DFT results

Task: estimate the DFT-HSE06 result for Cu on Zn's site next to Na on Zn's site in wurtzite ZnO in P63mc (charge -1, spin 1/2, about Cs symmetry, nucleus: O with 4 Zn at 1.97 to 1.99 Å, 4.92 Å from the atom with the most spin, mean of 2 alike).
Answer: isotropic ¹⁷O hyperfine constant A_iso -1.22 MHz, anisotropic ¹⁷O hyperfine coupling constant b (A∥ = a + 2b) -0.40 MHz, nuclear quadrupole coupling constant of ¹⁷O 0.17 MHz, quadrupole asymmetry parameter 0.42, spin density integrated over the atom's Voronoi cell 0.002 electrons and net p-electron spin within the atom's projector augmented-wave sphere 0.002 electrons

Task: estimate the DD-PBE0 on HSE06 geometries result for the point defect Ir_Hf in monoclinic hafnium oxide (charge -2, spin 1/2, about C1 symmetry, nucleus: O with 3 Hf at 2.04 to 2.13 Å, 3.03 Å from the atom with the most spin) (remark: this charge is never the stable one).
Answer: isotropic ¹⁷O hyperfine constant A_iso -5.13 MHz, anisotropic ¹⁷O hyperfine coupling constant b (A∥ = a + 2b) -1.31 MHz and spin density integrated over the atom's Voronoi cell 0.009 electrons